Computed values

SnSiP2 (space group I-42d) by PBEsol => volume 20.7 Å³/atom
HfNb4Se7Te3 (space group P3m1) by HSE06 => density of states within about 0.4 eV of the Fermi level 0.409 states/eV per atom
tetragonal O$_{4}$TiW (space group No. 109) by revTPSS => density of states within about 0.4 eV of the Fermi level 0.519 states/eV per atom
monoclinic Al$_{2}$Co$_{3}$NiPtTi$_{3}$ (space group No. 8), -2.4% uniaxial strain along [010] by PBEsol => computed band gap 0.00 eV